InGaZnO$_{4}$ with an amorphous structure, H atom (neighbours Ga at 2.09 Å (which has 3 O); nearest O at 2.67 and 2.75 Å; H at 0.774 Å) at an O vacancy holding two H (charge +1; as H2; the missing O was bonded to 2 In and 1 Ga; nearest metals In at 2.1 Å, Ga at 2.3 Å, In at 3.0 Å, Ga at 3.7 Å and Ga at 3.8 Å); r²SCAN (remark: not checked against measurements; a learned potential made the glass; it may ionize in a larger cell; this form is never the stable one in HSE06); isotropic ¹H hyperfine coupling: -9.2 MHz; principal ¹H hyperfine value (smallest in size): 9.4 MHz; principal ¹H hyperfine value (middle in size): -18.5 MHz; principal ¹H hyperfine value (largest in size): -18.6 MHz
amorphous Ga-Zn oxide (Ga:Zn = 5:1), H atom (neighbours Ga at 1.71 Å (which has 3 O), Ga at 1.78 Å (4 O); nearest O at 2.44 and 2.48 Å) at an O vacancy holding one H (charge 0; as H on metal; the missing O was bonded to 3 Ga; nearest metals Ga at 1.6 Å, Ga at 1.8 Å, Ga at 2.0 Å, Ga at 3.5 Å and Ga at 3.5 Å); HSE06 on r²SCAN geometries (remark: not checked against measurements; a learned potential made the glass; the structure isn't a minimum in HSE06; this form is never the stable one in HSE06); isotropic ¹H hyperfine coupling: 258 MHz; principal ¹H hyperfine value (smallest in size): 251 MHz; principal ¹H hyperfine value (middle in size): 256 MHz; principal ¹H hyperfine value (largest in size): 266 MHz